Simulation summary

Compound	Symmetry	Functional	Mean ε2 of the transitions between bands from 800 to 2500 nm	Mean absorption of a small sphere in water from 700 to 1350 nm [μm² per μm³]	Mean absorption of a small sphere in water from 400 to 700 nm [μm² per μm³]
Fe7Ni5	Cmmm	r2SCAN meta-GGA	28.2	4.9	14.2
hexagonal Ti3AsN2	P63/mmc, No. 194	r2SCAN meta-GGA	52.8	3.3	21.1
rhombohedral In2BiTe (indium bismuth telluride)	R-3m, No. 166	r²SCAN+rVV10	17.4	5.6	11.7
Sc7P3	P63mc	r²SCAN+rVV10	34.8	6.5	20.2
tetragonal ordered FeGa0.2Al0.8	P4/mmm, No. 123	r2SCAN meta-GGA	39.3	4.3	13.0
tetragonal Sm2InGe2 (samarium indium germanide)	P4/mbm, No. 127	r²SCAN+rVV10	25.7	4.4	11.9
hexagonal YCuIn intermetallic	P-62m, No. 189	r²SCAN+rVV10	32.7	5.0	16.6
orthorhombic CaMgAl intermetallic	Imma, No. 74	r2SCAN meta-GGA	34.3	4.5	22.5
orthorhombic PrPd2Ga intermetallic	Pnma, No. 62	r2SCAN meta-GGA	35.4	5.5	16.5
orthorhombic CaNiRuB2 (calcium nickel ruthenium boride)	Fdd2, No. 43	r2SCAN meta-GGA	26.5	4.8	16.0
orthorhombic Cu3Cr4Te8 (copper chromium telluride)	Imm2, No. 44	r2SCAN meta-GGA	10.4	5.5	13.6
Hf3TiC4	R-3m	r2SCAN meta-GGA	24.9	6.6	15.0
monoclinic Ca6Al2O (calcium aluminum oxide)	C2/m, No. 12	r2SCAN meta-GGA	12.4	6.0	27.0
rhombohedral Ca2NiSi (calcium nickel silicide)	R3m, No. 160	r2SCAN meta-GGA	24.6	7.5	44.2
Ti3Au	Cmcm	r2SCAN meta-GGA	42.7	4.2	13.6
Ru2FeSi	Fm-3m	r2SCAN meta-GGA	16.5	4.5	8.3